At the r2SCAN+rVV10 level, In(SeH)Se [Pc, #7] shows an average Bader charge of In of 1.10 e, an average Bader charge of H of -0.05 e and an average Bader charge of Se of -0.53 e. At the r2SCAN+rVV10 level, Sr₆SbAs₂I₃ [C2/m, #12] shows an average Bader charge of Sr of 1.44 e, an average Bader charge of Sb of -1.99 e, an average Bader charge of As of -2.03 e and an average Bader charge of I of -0.87 e. At the r2SCAN meta-GGA level, Ca3Ni4Cu2 [C2/m] shows an average Bader charge of Ca of 1.31 e, an average Bader charge of Ni of -0.72 e and an average Bader charge of Cu of -0.54 e. According to r2SCAN meta-GGA, DyMnGa [P-62m, #189] has an average Bader charge of Dy of 1.43 e, an average Bader charge of Mn of 0.04 e and an average Bader charge of Ga of -1.47 e. According to r2SCAN+rVV10, RbNiPaSe3 [Cmcm] has an average Bader charge of Rb of 0.81 e, an average Bader charge of Ni of 0.14 e, an average Bader charge of Pa of 2.05 e and an average Bader charge of Se of -1.00 e. According to r2SCAN meta-GGA, SrPd₁₂P₆ [R-3m, #166] has an average Bader charge of Sr of 1.52 e, an average Bader charge of Pd of -0.06 e and an average Bader charge of P of -0.14 e. At the r2SCAN meta-GGA level, Nb₅ZnB₂ [I4/mcm, #140] shows an average Bader charge of Nb of 0.80 e, an average Bader charge of Zn of -1.21 e and an average Bader charge of B of -1.39 e. According to r2SCAN meta-GGA, MnTa₄C₂S₄ [P2/m, #10] has an average Bader charge of Mn of 1.27 e, an average Bader charge of Ta of 1.83 e, an average Bader charge of C of -2.04 e and an average Bader charge of S of -1.13 e. At the r2SCAN meta-GGA level, CrPd₄Pt [Pmmm, #47] shows an average Bader charge of Cr of 0.94 e, an average Bader charge of Pd of -0.19 e and an average Bader charge of Pt of -0.19 e. According to r2SCAN meta-GGA, Zr2Co5ZnB2 [P4/mbm] has an average Bader charge of Zr of 1.62 e, an average Bader charge of Co of -0.39 e, an average Bader charge of Zn of 0.01 e and an average Bader charge of B of -0.64 e. According to r2SCAN meta-GGA, TiMoSb₄ [Cm, #8] has an average Bader charge of Ti of 1.27 e, an average Bader charge of Mo of 0.35 e and an average Bader charge of Sb of -0.40 e. According to r2SCAN+rVV10, CsNdS₂ [P6₃/mmc, #194] has an average Bader charge of Cs of 0.78 e, an average Bader charge of Nd of 1.97 e and an average Bader charge of S of -1.37 e. At the r2SCAN meta-GGA level, TaMo₄Si₃ [I4/mcm, #140] shows an average Bader charge of Ta of 0.72 e, an average Bader charge of Mo of 0.28 e and an average Bader charge of Si of -0.62 e. At the r2SCAN meta-GGA level, ScHfB₄ [P6/mmm, #191] shows an average Bader charge of Sc of 1.56 e, an average Bader charge of Hf of 1.73 e and an average Bader charge of B of -0.82 e. According to r2SCAN meta-GGA, ordered Li₂Se₀.₈S₀.₂ [R-3m, #166] has an average Bader charge of Li of 0.88 e, an average Bader charge of Se of -1.75 e and an average Bader charge of S of -1.77 e. According to r2SCAN meta-GGA, PdSbSe [P2₁3, #198] has an average Bader charge of Pd of -0.18 e, an average Bader charge of Sb of 0.69 e and an average Bader charge of Se of -0.51 e. At the r2SCAN meta-GGA level, Nd₂HfS₅ [Pnma, #62] shows an average Bader charge of Nd of 1.96 e, an average Bader charge of Hf of 2.26 e and an average Bader charge of S of -1.24 e. At the r2SCAN meta-GGA level, K3CoH6 [Pnma] shows an average Bader charge of K of 0.80 e, an average Bader charge of Co of 0.48 e and an average Bader charge of H of -0.48 e. According to r2SCAN meta-GGA, NbPdPt₂ [Pmmn, #59] has an average Bader charge of Nb of 1.67 e, an average Bader charge of Pd of -0.28 e and an average Bader charge of Pt of -0.69 e. At the r2SCAN meta-GGA level, Ti2TaNb [Cmcm] shows an average Bader charge of Ti of 0.70 e, an average Bader charge of Ta of -0.83 e and an average Bader charge of Nb of -0.58 e. At the r2SCAN meta-GGA level, LaRu2GeAs [I4mm] shows an average Bader charge of La of 1.58 e, an average Bader charge of Ru of -0.47 e, an average Bader charge of Ge of -0.14 e and an average Bader charge of As of -0.50 e. According to r2SCAN meta-GGA, SrMgAu₂Al₂ [P-3m1, #164] has an average Bader charge of Sr of 1.43 e, an average Bader charge of Mg of 1.60 e, an average Bader charge of Au of -2.74 e and an average Bader charge of Al of 1.22 e. At the r2SCAN+rVV10 level, C19H18O [Cc] shows an average Bader charge of C of 0.01 e, an average Bader charge of H of 0.05 e and an average Bader charge of O of -1.20 e. According to r2SCAN+rVV10, GdScS2I2 [Pmm2] has an average Bader charge of Gd of 1.90 e, an average Bader charge of Sc of 1.87 e, an average Bader charge of S of -1.27 e and an average Bader charge of I of -0.61 e.